First-principles data

With PBEsol, we obtain for Al2B2N3As [Cm] a mass density of 3.409 g/cm3, a mean nearest-neighbour distance of 1.629 angstrom, an a-axis lattice constant of 14.23 angstrom, a b-axis lattice constant of 2.695 angstrom, a cell parameter along the c axis of 5.061 angstrom and a conventional unit cell angle β of 104.8 deg.
With PBE+D3(BJ), we obtain for a two-dimensional (2D) nanosheet of hafnium(IV) sulfide (remark: without LO-TO splitting) a highest optical phonon frequency at Γ of 321 cm⁻¹.
Calculations on CdHg2SeTe2 [P3m1] (+3.6% [1-100]/[11-20] shear strain) with Stillinger-Weber (force field) yield a strain energy of 2.473 meV atom⁻¹ and a shearing stress of 0.687 GPa.
With PBE, we obtain for Al4AsP3 [P-43m] (+0.75% biaxial strain in the (111) plane) a strain energy of 1.268 meV atom⁻¹ and an average in-plane stress (tensile positive) of 1.289 GPa.
Calculations on Cd2MnZnO4 [Cm] with PBE yield a volume of 14.8 A^3/atom.
Calculations on TaNbO5 [Pmn21] (-1.5% biaxial strain in the (001) plane) with LDA yield a hole conductivity effective mass (directional harmonic mean) of 2.159 mₑ and an average in-plane stress (tensile positive) of -5.620 GPa.
With LAK, we obtain for PbSiGe2 [P3m1] a density of electronic states g(E) within roughly 0.4 eV on either side of the Fermi level of 0.113 states/eV per atom.
Calculations on Ag5CuSn2 [Pm] (-1.5% uniaxial strain along [001]) with LDA yield a longest Cu–X distance (X = first-shell neighbor) of 2.967 angstrom and a ⟨ε⊥⟩ of 0.662 %.
With PBE, we obtain for YScInN3 [I4mm] a hole conductivity effective mass (directional harmonic mean) of 0.374 mₑ, an isotropic shear modulus μ (Hill approximation) of 100.8 GPa, an aggregate Young's modulus Y (VRH) of 250.5 GPa, a stiffness matrix element C11 of 322.8 GPa and a stiffness matrix element C12 of 61.32 GPa.
With r2SCAN, we obtain for CaZn3O4 [I-42m] a ΔEf of -1.98 eV atom⁻¹.
With r2SCAN, we obtain for LaHO2 [P2_1/m] (-4.5% (001) biaxial strain) an a-axis lattice constant of 4.243 angstrom, a b-axis lattice constant of 3.758 angstrom, a cell parameter along the c axis of 6.604 angstrom, a mass density of 5.634 g/cm3, a mean nearest-neighbour distance of 1.657 angstrom and a shortest H–X distance (X in the first shell) of 0.966 angstrom. Experimentally, unstrained LaHO2 (monoclinic, P21/m) has a density of 5360 kg/m³, or 5.36 g/cm³.
With PBEsol, we obtain for FeNiB2 [P2/c] a volume of 7.7 A^3/atom.